{"formula": "yttrium nickel arsenide YNi4As2", "sg": "P42/mnm, #136", "case": "(221) surface, spin polarisation off", "xc": "DFT-r2SCAN", "surface energy γ [J/m2]": 1.43}
{"formula": "NiCo3Ge6Te6", "sg": "R-3, #148", "xc": "DFT-r2SCAN", "K0 [GPa]": 87}